LAK with a full core hole on r2SCAN geometries run on a-In–Ga–Zn–O with cation ratio In:Ga:Zn = 1:3:2, O atom (neighbours Ga at 1.83 Å (which has 4 O), Zn at 1.97 Å (4 O), In at 2.08 Å (4 O)), defect-free, quenched sample 7, 1 eV broadening, energy scale calibrated to ZnO's measured peak (remark: such values missed their lab check; a learned potential made the glass) finished: onset of the O K-edge absorption (where the cross-section reaches 0.25 Mb) = 532.08 eV, centroid of the O K-edge absorption (over 528 to 548 eV) = 538.32 eV, peak energy of the O K-edge absorption (1st of 3 peaks) = 533.5 eV, peak energy of the O K-edge absorption (2nd of 3 peaks) = 536.6 eV, peak energy of the O K-edge absorption (3rd of 3 peaks) = 545.3 eV
r2SCAN on r2SCAN+rVV10 geometries run on Ir(111) with one fcc-bound O atom per four top-layer Ir atoms (2×2 periodicity), intact adsorbed GeCl4, coverage 0.98 per nm² (remark: at best metastable, as a reacted form is lower) finished: work function with the adsorbate = 6.15 eV
rev-vdW-DF2 on r2SCAN+rVV10 geometries run on a-Zr2Al2O7, reaction Zr-O + H2 → Zr-H + H-O of one molecule with one Zr-O bond, lowest found in a search over such bonds (remark: the same calculation in r2SCAN+rVV10 missed its lab check on reaction energies; a learned potential made the glass; the search is unsure in glasses with a metal; the attacked bond doesn't fully break) finished: reaction energy (from the free gas and the empty glass, negative if favourable) = 0.62 eV
rev-vdW-DF2 run on solid C8H24B2N2 (SMILES CC(C)(C)[NH+]1[BH2-][NH+](C(C)(C)C)[BH2-]1), molecular crystal, space group Pbca, 4 formula units per primitive cell (remark: this method missed its lab check on differences between like compounds; probably too high, as the crystal has no thermal expansion or disorder) finished: sublimation entropy at 298 K and 1 bar = 201 J/(mol K)
r2SCAN ΔSCF on r2SCAN+rVV10 geometries run on bare NiSi(010), in the setting Pnma, whose b is the shortest axis, C atom (bonded to H and 2 C, and to Ni of the surface) of intact adsorbed Ru(EtCp)2, coverage 0.44 per nm² (remark: its lab check passed, but had no case like this; the thin slab distorts; the surface is metastable, as it has a lower form; partly dissociated, with a bond stretched by over 18%) finished: core-level C 1s binding energy (from the Fermi level, calibrated to one measured line) = 284.16 eV
HSE06 run on ordered Mg0.75Cd0.25Te (P-43m), silver interstitial defect, an ordered alloy (remark: a lower state may be missing; the guest may have taken a host atom's site; this method missed its lab check) finished: lowest stable charge = -1 e
rev-vdW-DF2 run on H-passivated diamond(111) surface, with every outermost C atom capped by one H, ordered monolayer of the alkene C10H20 (C-H* + R-CH=CH2 → C-CH2CH2R*, R = octyl), 5.21 molecules per nm², 2 per cell finished: number of gauche bonds in the tails = 0 per cell, mean number of bonds to the surface = 1 per molecule, mean bond length from the molecule's C to the surface's C = 1.59 Å
r²SCAN run on 4H-SiC, oxygen atom occupying a carbon lattice site complexed with a silicon-on-carbon antisite defect, 4H polytype, charge 0, on the C site with 4 Si at 1.89 Å (remark: such values missed their lab check; the frozen core may make Si's shifts 10 to 20% too large) finished: initial-state Si 2p binding-energy shift from the perfect crystal (one atom 1.5 Å from the defect's centre) = -2.52 eV, initial-state Si 2p binding-energy shift from the perfect crystal (one atom 1.8 Å from the defect's centre) = -0.70 eV, initial-state Si 2p binding-energy shift from the perfect crystal (mean over 2 atoms 2.3 Å from the defect's centre) = 0.49 eV, initial-state Si 2p binding-energy shift from the perfect crystal (one atom 2.6 Å from the defect's centre, the lower in value of 2 sorts there) = -0.57 eV, initial-state Si 2p binding-energy shift from the perfect crystal (one atom 2.6 Å from the defect's centre, the higher in value of 2 sorts there) = -0.51 eV, initial-state Si 2p binding-energy shift from the perfect crystal (one atom 3.0 Å from the defect's centre) = 0.08 eV
HSE06 on r2SCAN geometries run on GaN (P63mc) with Bi on 2.78% of the N sites (1.2×10²¹ cm⁻³), periodic array of neutral dopants, at the undoped r2SCAN lattice, no spin-orbit coupling (remark: not checked against measurements) finished: calculated mean energy of the lowest Bi p level in the gap (above the valence band edge) = 0.95 eV, calculated bottom of the lowest Bi p level in the gap (above the valence band edge) = 0.82 eV, calculated top of the lowest Bi p level in the gap (above the valence band edge) = 1.08 eV, filling of the lowest Bi p level in the gap = 100 %, share on Bi of the lowest Bi p level in the gap = 36 %
r2SCAN-D4//ωB97X-D3(BJ) run on gaseous SeH(NiPr2), name: (diisopropylamido)hydridoselenium (remark: not checked against measurements; the ion is at best metastable) finished: adiabatic ionization energy = 6.98 eV
r²SCAN run on a-In–Ga–Zn–O with cation ratio In:Ga:Zn = 5:1:6, In atom (bonded to 6 O; 2.66 Å from the defect) at an O vacancy with one H 3.7 Å away (charge -1; as H on metal; the missing O was bonded to 2 In and 2 Zn; the metals nearest to the vacant site are Zn at 1.8 Å, In at 2.0 Å, Zn at 2.3 Å, In at 2.7 Å and In at 3.4 Å) (remark: such values missed their lab check, which had only other elements; a learned potential made the glass; it may ionize in a larger cell; metals trap two of the electrons, and in HSE06 such forms are almost never as stable as charge +1) finished: quadrupole coupling C_Q of ¹¹⁵In = 226 MHz, field-gradient asymmetry η = 0.77
r2SCAN on HSE06 geometries run on 3C-GaP, silicon atom occupying a gallium lattice site complexed with a gallium-site vacancy, charge +1, spin 3/2, about Cs symmetry (remark: the ground state is unsure) finished: net spin on all the Ga atoms = 0.20 electrons, net spin on all the P atoms = 2.79 electrons, net spin on all the Si atoms = 0.02 electrons